DFT results

compound  space group  case  method  remark  result
tetragonal Ni12AlAs3  P4/mmm  Co_{Ni} center (site 3 of 5), 4.17% Co substitution  PBEsol  -  D(E) averaged from about 0.4 eV below to about 0.4 eV above E_F 0.786 states/eV per atom
Sr6Mg2N  Fm-3m  -  LDA  -  D(E) averaged from about 0.4 eV below to about 0.4 eV above E_F 0.975 states/eV per atom
LaFeSi3  I4mm  -  LDA  -  D(E) averaged from about 0.4 eV below to about 0.4 eV above E_F 0.475 states/eV per atom
HfMoS2Te2  Cm  -  r2SCAN+D3(BJ)  -  D(E) averaged from about 0.4 eV below to about 0.4 eV above E_F 0.371 states/eV per atom
triclinic Cu2C3S3  P-1  Bi_{Cu} center (site 1 of 3), 12.5% Bi substitution  r²SCAN  -  D(E) averaged from about 0.4 eV below to about 0.4 eV above E_F 0.161 states/eV per atom
monoclinic VMoSb4  Cm  W_{Mo} center, 1 out of 6  HSE12s  -  D(E) averaged from about 0.4 eV below to about 0.4 eV above E_F 0.305 states/eV per atom
Pt6Ge3Si  C2/m  neutral Pt-on-Ge antisite (8-fold site), 30-atom cell  r2SCAN+SOC  -  D(E) averaged from about 0.4 eV below to about 0.4 eV above E_F 0.334 states/eV per atom
rhombohedral Hf3TiSe8  R-3m  -  LDA  -  D(E) averaged from about 0.4 eV below to about 0.4 eV above E_F 0.189 states/eV per atom
Ti2Ge  P4/nmm  neutral H interstitial, 24-atom cell  TM  -  D(E) averaged from about 0.4 eV below to about 0.4 eV above E_F 0.839 states/eV per atom
Sn4Ge3Si3  Cm  -  HISS  doubtful: the average over energy may be far from the value at the Fermi level itself, and can even change the other way  D(E) averaged from about 0.4 eV below to about 0.4 eV above E_F 0.075 states/eV per atom
L12 AuAg3  Pm-3m  -  HSE06  -  D(E) averaged from about 0.4 eV below to about 0.4 eV above E_F 0.244 states/eV per atom
trigonal Hf6GeAs2  P31m  Ti_{Hf} center (12-fold site), 1 out of 18  r2SCAN+D3(BJ)  -  D(E) averaged from about 0.4 eV below to about 0.4 eV above E_F 0.412 states/eV per atom
orthorhombic MnFe6CoB4  Cmm2  neutral C_{i} center, 36 atoms per supercell  PBEsol  -  D(E) averaged from about 0.4 eV below to about 0.4 eV above E_F 0.896 states/eV per atom; spin polarisation of the electronic states near the Fermi level -1.64 %; total spin magnetic moment of the cell 31.77 μB; highest spin magnetic moment among all atomic sites 1.945 μB
PtTa2S2Se4  -  P_{Se} center (3-fold site) in a sheet, 25% P substitution  HSE06  -  D(E) averaged from about 0.4 eV below to about 0.4 eV above E_F 0.191 states/eV per atom
tetragonal V5W4  I4/mmm  Mo_{V} center (8-fold site), 1 out of 15  MVS  -  D(E) averaged from about 0.4 eV below to about 0.4 eV above E_F 0.927 states/eV per atom
tetragonal MgLa2Zn3In4  P-4m2  neutral Zn_{In} center (site 1 of 3), 30 atoms per supercell  r²SCAN  -  D(E) averaged from about 0.4 eV below to about 0.4 eV above E_F 0.343 states/eV per atom
NbVMo6  P4/mmm  Ti substituting for Mo (site 2 of 3), 1 in 24  HSE06  -  D(E) averaged from about 0.4 eV below to about 0.4 eV above E_F 0.457 states/eV per atom
monoclinic Y6Ge3Se2Te  C2/m  neutral v_{Y} center (next to 3 Ge, 2 Se and 1 Te), 36 atoms per supercell  r²SCAN  -  D(E) averaged from about 0.4 eV below to about 0.4 eV above E_F 0.313 states/eV per atom
nine-layer rhombohedral barium ruthenate  -  La_{Ba} center (site 2 of 2), 1 out of 6  r2SCAN+SOC  -  D(E) averaged from about 0.4 eV below to about 0.4 eV above E_F 0.564 states/eV per atom
tetragonal Pd4Se  P-421c  -  PBEsol  -  D(E) averaged from about 0.4 eV below to about 0.4 eV above E_F 0.536 states/eV per atom
CaMg2Au2  I4/mmm  Cd substituting for Mg, 1 in 10  r²SCAN  -  D(E) averaged from about 0.4 eV below to about 0.4 eV above E_F 0.413 states/eV per atom
trigonal Hf3S3Se2Te  P3m1  -  vdW-DF-cx  doubtful  D(E) averaged from about 0.4 eV below to about 0.4 eV above E_F 0.177 states/eV per atom
cubic WFe4Zn  F-43m  -  HSE06  -  D(E) averaged from about 0.4 eV below to about 0.4 eV above E_F 0.415 states/eV per atom; spin polarisation of the electronic states near the Fermi level 5.56 %; highest spin magnetic moment among all atomic sites 2.752 μB
tetragonal LaIr2B2N  I4/mmm  S_{N} center, 1 out of 5  r2SCAN+D3(BJ)+SOC  -  D(E) averaged from about 0.4 eV below to about 0.4 eV above E_F 0.163 states/eV per atom